Computed values

Task: estimate the RPBE//rev-vdW-DF2 result for the elementary step Mo(PF$_3$)$_2$* + * → Mo(PF$_3$)* + PF$_3$* on tetragonal MoSi$_2$(112) with Si termination (remark: this method puts whole depositions too far uphill).
Answer: reaction energy (each species adsorbed separately) 1.33 eV

Q: What does RPBE give for interfacial O in the Mo(110)/Si$_3$N$_4$(0001) coincidence interface (beta polymorph of Si$_3$N$_4$) (solute coverage 1 atom per 1.05 nm², 15:2 coincidence cell, 19.5° rotation, Si$_3$N$_4$ strained 3.6% and 1.5%) (remark: the same calculation in r2SCAN missed its lab check; an idealized interface, with no sites tried inside the Si3N4; the fracture surfaces are metastable)?
A: The Rice-Wang change in the work of separation per solute atom (negative if embrittling) (solute on the Mo fracture surface) is -1.38 eV.

Task: estimate the r²SCAN+rVV10 result for wurtzite Al0.75Sc0.25N with compensating vacancies on 4.17% of the cation sites and compensating vacancies on 4.17% of the N sites (stress-free, one quasi-random Al34Sc12N46 cell, single domain).
Answer: elastic constant C11 289 GPa, elastic constant C12 143 GPa, elastic constant C13 110 GPa, elastic constant C33 175 GPa and elastic constant C44 98 GPa

Q: What does r²SCAN with HSE06 band edges give for a sulfur substitutional on oxygen (SO) in t-ZrO$_2$ (remark: a further charge may be stable)?
A: The highest stable charge is 6 e and the lowest stable charge is 0.00 e.

Q: What does optB88-vdW//rev-vdW-DF2 give for CH$_2$NH$_2$* → CH$_2$NH* + H* on the Mo/N-terminated β-Mo$_2$N(001) surface (remark: the same calculation in rev-vdW-DF2 missed its lab check; the program warned about an electronic state)?
A: The activation barrier from the adsorbed reactant is 1.10 eV.

Q: What does r²SCAN give for Si,C-codoped wurtzite Al$_{0.67}$Sc$_{0.33}$N with 4.17% of the cation sites occupied by Si and 4.17% of the anion sites by C (relaxed lattice parameters and positions (zero stress), one Al$_{30}$Sc$_{16}$Si$_2$C$_2$N$_{46}$ SQS, no configurational averaging) (remark: the same calculation in r2SCAN+rVV10 missed its lab check)?
A: The electromechanical coupling kt² is 17.6 %.

Task: estimate the RPBE//r²SCAN+rVV10 result for the reaction SiHMe3 → SiMe3* + H* (dissociative adsorption) on clean tungsten (110) surface (surface cell area 1.13 nm²) (remark: not checked against measurements).
Answer: reaction energy (from the separated reactants to the product) -0.69 eV

Task: estimate the a collision-limit estimate on CCSD(T)//PBE0-D3(BJ) with Lindemann falloff result for the gas-phase reaction Al(N(CH3)2)2F → Al(N(CH3)2)F + N(CH3)2 (remark: not checked against measurements).
Answer: log10 of an upper bound on the rate constant in s⁻¹ (300 °C, in 100 Pa of N2) -15.2

Task: estimate the harmonic transition-state theory on optB88-vdW//rev-vdW-DF2 result for the reaction NH* → H* + N* on Ru/Si-terminated CsCl-type RuSi(110) (remark: the same calculation in rev-vdW-DF2 missed its lab check on barriers).
Answer: log10 of the forward rate constant in s⁻¹ (200 °C) -0.3, log10 of the forward rate constant in s⁻¹ (300 °C) 2.1, log10 of the forward rate constant in s⁻¹ (400 °C) 3.8 and log10 of the backward rate constant in s⁻¹ (300 °C, per site at unit coverages) 6.0

Q: What does r²SCAN give for nitrogen incorporated in place of oxygen in an amorphous oxide of In, Ga and Zn in the atomic ratio 3:1:2 (O site with O–In bonds of 2.07, 2.13 and 2.15 Å before defect formation, ε$_F$ at the CBM, μ = ½E(N$_2$) and ½E(O$_2$)) (remark: a learned potential made the glass; not checked against measurements, and a related check on crystals missed; one site in one model; includes a lasting rearrangement of the glass)?
A: The formation energy (charge +1) is 4.89 eV.

Task: estimate the r²SCAN result for an O atom (bonded to 1 Ga and 2 Zn; 3.89 Å from the defect) at an O vacancy holding one H (charge +1; as H on metal; the missing O was bonded to 2 Ga and 1 Zn; nearest metals Ga at 1.7 Å, Zn at 2.9 Å, Ga at 3.0 Å, Zn at 3.4 Å and Zn at 3.4 Å) in non-crystalline Ga-Zn oxide of metal composition Ga:Zn = 1:2 (remark: such values missed their lab check; a learned potential made the glass).
Answer: quadrupole coupling C_Q of ¹⁷O 5.11 MHz and field-gradient asymmetry η 0.03

Q: What does HSEsol give for a hafnium self-interstitial (Hf$_\text{i}$) in monoclinic HfO$_2$ (lowest-energy configuration for each charge state) (remark: the supercell may bias an open shell's anisotropy; not checked against measurements)?
A: The slope of the formation energy with tensile biaxial strain in the (001) plane (charge +3, Fermi level at the valence band top) is -222 meV/% and the slope of the formation energy with tensile strain under uniaxial stress along [100] (charge +3, Fermi level at the valence band top) is -12 meV/%.

Q: What does r²SCAN give for an O atom (bonded to 1 In and 2 Ga; 2.62 Å from the defect) at an O vacancy (charge +2; the missing O was bonded to 3 In and 1 Ga; nearest metals Ga at 2.1 Å, In at 2.3 Å, In at 2.4 Å, In at 2.8 Å and Zn at 2.9 Å) in a-InGaZnO (In:Ga:Zn = 3:2:1) (remark: not checked against measurements; a learned potential made the glass; includes a lasting rearrangement of the glass; without the cell's charged background, about 0.2 eV higher per unit of positive charge; with the core hole its sign may differ)?
A: The initial-state O 1s binding-energy shift (relative to its element's mean in the defect-free film) is -0.44 eV and the initial-state O 1s binding-energy shift (relative to the same atom without the defect) is 0.16 eV.

Task: estimate the RPBE//rev-vdW-DF2 result for Sc(acac)3 adsorbed on Al/Sc-terminated Al3Sc(111) (acac: acetylacetonate) (remark: the same calculation in rev-vdW-DF2 missed its lab check).
Answer: adsorption energy (negative if bound) 0.71 eV and formation energy (against Sc(s), CH4(g), H2O(g) and H2(g)) 13.76 eV

Q: What does PBEsol (partly with r²SCAN force constants) + T-matrix and Boltzmann transport give for a carbon substitutional on zinc (CZn) in wurtzite ZnO (1×10²⁰ cm⁻³ defects in the +2 charge state, C displaced from the lattice site on relaxation, without phonon–carrier scattering) (remark: the same calculation in r2SCAN missed its lab check on dopants that give free carriers; the longest shear waves are probably too slow; rough, as an atom is too loosely held to be harmonic)?
A: The mean phonon-defect scattering rate from the mass change alone (0.5 THz) is 0.0082 ns⁻¹ and the mean phonon-defect scattering rate from the mass change alone (1 THz) is 0.12 ns⁻¹.

Q: What does r²SCAN give for C substituting for In at the (111) coherent twin boundary in InAs in F$\bar{4}$3m (rotational twin, defect charge q = +1) (remark: not checked against measurements)?
A: The segregation energy (on the site nearest the fault plane, negative if bound, from the side of the polar fault on which the guest's energy is lower) is 0.044 eV and the segregation energy (on the lowest site near the fault, negative if bound, from the side of the polar fault on which the guest's energy is lower) is -0.035 eV.

Q: What does r²SCAN+rVV10 give for a shorted FeCAP made of (001)-oriented Pca21 Hf$_{0.5}$Zr$_{0.5}$O$_2$ and (111)-oriented, tantalum-terminated TaN electrodes (6 cation planes thick, ordered alloy, rock-salt TaN strained to fit the film, abrupt single-domain model, polarization counted from cubic fluorite, at the interface that the polarization points away from) (remark: not checked against measurements; an electrode reconstructed)?
A: The distance from the film's outermost cations to the electrode's first plane is 2.84 Å, the buckling of the electrode's first plane is 0.09 Å, the Bader charge of the nearer half of the electrode is 5.08 e/nm², the mean Bader charge of the film's outermost O is -1.35 e and the greatest height of the film's O beyond its outermost cations is 1.57 Å.

Q: What does RPBE at r²SCAN's lattice give for interstitial N in α-Al2O3 in R-3c (charge -1, C1 symmetry, local vibrational mode: the 2nd highest of 2) (remark: its lab check passed, but had no case like this; may lie within the host's longitudinal optical band)?
A: The harmonic wavenumber is 895 cm-1.

Q: What does HSE give for the tantalum interstitial (Ta$_\text{i}$) in C-type Dy$_2$O$_3$ (remark: a lower state may be missing; spin-orbit coupling matters here, and is left out; less sure for a partly filled d or f shell; the host's gap may be too narrow; this method missed its lab check)?
A: The transition level above valence band (+2/+1) is 4.21 eV, the transition level below conduction band (+2/+1) is 1.26 eV, the transition level above valence band (+1/0) is 4.58 eV, the transition level below conduction band (+1/0) is 0.89 eV, the transition level above valence band (0/-1) is 5.09 eV and the transition level below conduction band (0/-1) is 0.38 eV.

Task: estimate the CCSD(T)//ωB97X-D3(BJ) result for the NH$_2$⁺ + Cu(NH$_2$) + 2e⁻ fragmentation channel of gas-phase Cu(NH$_2$)$_2$ under electron impact (remark: not checked against measurements).
Answer: thermochemical threshold energy at 0 K 13.77 eV

Q: What does r²SCAN+rVV10 give for wurtzite AlN with 8.33% Ca and 8.33% Hf on the cation sublattice (single-domain (0001) epitaxial film, -2% biaxial strain, alloy modeled by one Al$_{40}$Ca$_4$Hf$_4$N$_{48}$ SQS) (remark: not checked against measurements)?
A: The elastic constant C11 is 356 GPa, the elastic constant C12 is 160 GPa, the elastic constant C13 is 123 GPa, the elastic constant C33 is 339 GPa and the elastic constant C44 is 90 GPa.

Q: What does ωB97M-V//ωB97X-D3(BJ) give for the polar dissociation of an isolated Zn(NCO)$_2$ molecule to Zn(NCO)⁺ and NCO⁻ by electron impact (remark: not checked against measurements)?
A: The thermochemical threshold energy at 0 K is 9.78 eV.

Q: What does DD-r²SCAN give for W on Ga's site in InGaZnO4 in P2/m (with its cations ordered, in its lowest form at each charge) (remark: not checked against measurements)?
A: The relaxation volume (charge +1, Fermi level at the valence band top) is 8.6 Å³ and the relaxation volume (charge +1, Fermi level at the conduction band bottom) is 12.3 Å³.

Q: What does r²SCAN+rVV10 give for an unsupported (111) nanosheet comprising 8 cationic layers of orthorhombic Pca21-Hf$_{0.5}$Zr$_{0.5}$O$_2$ (polar axis c, Hf and Zr in alternate planes, in-plane lattice relaxed, with areas as cut, bare) (remark: not checked against measurements; includes the effect of the field from its faces' net charge)?
A: The energy gained by relaxing the in-plane lattice is 2.4 meV per cation.